formula	space group	case	method	remark	result
HfTi2SnO8	Imm2	-	MS2	-	hole eff. mass (directional harmonic avg.) 2.019 mₑ
Ga2AlAs3	Imm2	uniaxial strain ε = -0.8% along [010]	PBE	-	hole eff. mass (directional harmonic avg.) 0.108 mₑ; ΔE vs. the undeformed cell 0.536 meV atom⁻¹; uniaxial stress (tension positive) -0.851 GPa
As2Te2S	R3m	-	LDA	doubtful: the gap is so narrow that the bands may be inverted	hole eff. mass (directional harmonic avg.) 0.036 mₑ
GeSe	-	2D form	LAK	-	hole eff. mass (directional harmonic avg.) 1.724 mₑ